Simulation summary

a-Ta2O5 (4.7 OH/nm²), C atom (bonded to 3 H and C) of intact adsorbed EtOH, areal coverage of 0.79 per square nanometer
functional: r2SCAN+rVV10
remark: one small patch, and a learned potential made the glass; the surface is metastable, as it has a lower form
bond length C-H: 1.09 Å
bond length C-C: 1.51 Å
height above the adsorbate-free surface's top heavy atom: 0.7 Å

hydroxylated monoclinic HfO2(-111) with terminal and bridging OH densities of 2.3 and 2.3 nm⁻² respectively, band of the skeletal bend at Mo bonded to five F and two O (mixed with the skeletal bend at Hf bonded to F and six O; the higher in wavenumber of 2 such; one mode per cell) at the reacting site after the step O-H* + MoF6 → O-MoF5* + HF, slab model with a cell area of 1.3 nm²
functional: GGA-PBEsol
remark: not checked against measurements; other bonds also changed, which the equation doesn't show; the product may have lower forms; less sure, as it couples to atoms that were held; rough, from few k-points
infrared intensity (per cell, summed over both in-plane directions): 87 km/mol

pristine Ag(111), surface Ag atom (bonded to 9 Ag, and to Ti of the adsorbate; 0.1 Å below the adsorbate-free surface's top heavy atom) beside the adsorbed product of the step TiCl4 → TiCl3* + Cl*, areal coverage of 0.87 per square nanometer
functional: RPBE ΔSCF on r2SCAN+rVV10 geometries
remark: its lab check passed, but had no case like this; the product may have lower forms
core-level Ag 3d5/2 binding energy (from the Fermi level, calibrated to one measured line): 368.40 eV
core-level Ag 3d5/2 binding-energy shift (relative to the substrate's own line): 0.09 eV

unmodified RuO2 (110) surface, ordered monolayer of the amine C6H7N (R-NH2 → RNH2*, R = phenyl)
functional: r2SCAN+rVV10 on rev-vdW-DF2 geometries
remark: not checked against measurements; r2SCAN+rVV10's magnetism here may be an artefact; a small difference, which magnifies errors; at one density or more, without spin, though the layer may be magnetic
reaction energy per added molecule (on going from 2.55 to 3.40 per nm², negative if favourable): -1.5 eV
reaction energy per added molecule (on going from 3.40 to 5.10 per nm², negative if favourable): -0.4 eV

zircon-type hafnium(IV) silicate, Fe on the Si site
functional: HSE06
remark: a further charge may be stable; this method missed its lab check
lowest stable charge: -2 e

CCHCH2CHCCHCO(a) → CHCCHCH2CHC(a) + CO(a) on the platinum (111) surface
functional: rev-vdW-DF2
C-C distance in the transition state (breaking bond): 2.23 Å
magnitude of the transition state's imaginary frequency (rigid slab): 456 cm-1
net Bader charge on the adsorbate in the transition state: -0.28 e
zero-point correction to the forward barrier: -0.09 eV

substrate-free Hf0.5Zr0.5O2 film 6 cation layers thick, cut parallel to the (001) plane of the antipolar Pbca crystal, indexed on a 10.0 × 5.2 × 5.1 Å cell, Hf and Zr in alternate planes, bare, doped with 1 Ge for Hf per 53 Å² cell, dopants in the second cation layer
functional: r2SCAN on r2SCAN+rVV10 geometries
remark: the same calculation in r2SCAN+rVV10 missed its lab check
segregation energy from the film's middle (negative if favorable): -0.754 eV per Ge

α-quartz germanium oxide (P3_121), S interstitial, in the energetically most favorable arrangement on its migration route
functional: r²SCAN
remark: a rival form or path lies close; not checked against measurements
lowest principal value of the elastic dipole (positive if it expands the crystal) (charge +2, Fermi level at the valence band top): 0.9 eV
middle principal value of the elastic dipole (positive if it expands the crystal) (charge +2, Fermi level at the valence band top): 3.7 eV
highest principal value of the elastic dipole (positive if it expands the crystal) (charge +2, Fermi level at the valence band top): 12.8 eV

the reaction Al(iPr-amd)Cl* → Al(iPr-amd)* + Cl* on Al/Cu-terminated θ-CuAl2(101), iPr-amd: N,N'-diisopropylacetamidinate
functional: harmonic transition-state theory on optB88-vdW//rev-vdW-DF2
remark: the same calculation in rev-vdW-DF2 missed its lab check on barriers
log10 of the forward rate constant in s⁻¹ (200 °C): 10.3
log10 of the forward rate constant in s⁻¹ (300 °C): 11.1
log10 of the forward rate constant in s⁻¹ (400 °C): 11.6
log10 of the backward rate constant in s⁻¹ (300 °C, per site at unit coverages): 13.1

4H-carborundum, Mg on the Si site next to P on the Si site, 4H polytype, charge +1, spin 1, on the quasi-cubic site of Si and the quasi-cubic site of Si, about C1 symmetry, nucleus: C with 3 Si at 1.83 to 1.84 Å and 1 Mg at 2.10 Å, 3.42 Å from the atom with the most spin
functional: HSE06
principal ¹³C hyperfine value (smallest in size): 3.71 MHz
principal ¹³C hyperfine value (middle in size): 4.87 MHz
principal ¹³C hyperfine value (largest in size): 33.7 MHz
core-polarization part of the isotropic ¹³C hyperfine coupling: -11.7 MHz

a-In-Ga-O (cation ratio In:Ga = 1:1), O atom (of those within 4 Å) whose 1s level changes most at an O vacancy (charge 0)
functional: r2SCAN with a full core hole
remark: such values missed their lab check; a learned potential made the glass; some sites may ionize in a larger cell; some sites aren't minima in HSE06; some sites include a lasting rearrangement of the glass
centroid of the O K-edge absorption (over 528 to 548 eV, with 1 eV broadening, calibrated to ZnO's measured peak, mean over the 3 sites where it's bonded to 3 In and 1 Ga): 538.29 eV
centroid of the O K-edge absorption (over 528 to 548 eV, with 1 eV broadening, calibrated to ZnO's measured peak, mean over the 5 sites where it's bonded to 1 In and 2 Ga): 539.01 eV
shift of the onset of the O K-edge absorption (relative to the same atom without the defect, mean over 32 sites): -0.30 eV
shift of the onset of the O K-edge absorption (relative to the same atom without the defect, lowest of 32 sites): -1.14 eV
shift of the onset of the O K-edge absorption (relative to the same atom without the defect, highest of 32 sites): 0.45 eV
scatter (1σ) of the shift of the onset of the O K-edge absorption (over 32 sites): 0.32 eV

Ti-substituted Hf0.5Zr0.5O2 (monoclinic, P21/c) with a Ti cation fraction of 12.5%, lattice-matched to the polar phase's (111) plane under +2% biaxial strain, own minimum-energy orientation, cation disorder from a single Hf14Zr14Ti4O64 SQS
functional: r2SCAN+rVV10
volume per cation site: 32.93 Å³
mean in-plane stress (positive if tensile): -1.9 GPa